monoclinic Cd3 Ga2 Hf1 O8 (Cm, no. 8), v_O× (site 2 of 8), 28-atom host supercell, chemical potentials taken from the elemental phases; HSE06 hybrid DFT; defect formation energy 5.1 eV
monoclinic As1 Sb3 Sn2 Zn2 (C2, no. 5), In_Sn, 1 in every 8 substituted; r2SCAN meta-GGA; length of lattice vector a 13.90 Å; lattice parameter b 6.185 Å; lattice parameter c 6.181 Å; average bond length at the dopant site (4 nearest neighbors) 2.775 Å; relative change in mean atomic volume -0.319 %
rhombohedral Hg1 S3 Zn2(112̄0) slab (R3m, no. 160), 5.8 Å slab; SevenNet-0 (machine-learned potential); surface energy per unit area 0.3 J m-2
orthorhombic Ge2 Pt1 Rh1 (Pmn2₁, no. 31), Ru_Rh, 1 in every 8 substituted; DFT (PBEsol); mean density of states in a window of roughly ±0.4 eV centred on E_F 0.248 states/eV per atom